First-principles data

| Formula | System | Theory | Remark | Result |
|---|---|---|---|---|
| indium gallium oxide (amorphous, 1 In per 2 Ga) | Ga atom (bonded to 4 O; 2.83 Å from the defect) at interstitial H (charge +1; as a hydroxyl; nearest metals Ga at 2.5 Å, In at 2.6 Å, Ga at 2.7 Å, Ga at 2.8 Å and In at 3.2 Å) | HSE06 on r2SCAN geometries | such values missed their lab check; a learned potential made the glass | ⁷¹Ga quadrupolar coupling constant C_Q -18.5 MHz |
| indium zinc oxide (amorphous, 1 In per 2 Zn) | O atom (bonded to 1 In and 3 Zn; 3.22 Å from the defect) at an O vacancy holding two H (charge +2; as one H on metal and a hydroxyl; the missing O was bonded to 1 In and 3 Zn; nearest metals Zn at 1.7 Å, In at 1.9 Å, Zn at 2.2 Å, Zn at 2.7 Å and In at 3.3 Å) | HSE06 on r2SCAN geometries | such values missed their lab check; a learned potential made the glass | NQCC C_Q for ¹⁷O 2.33 MHz |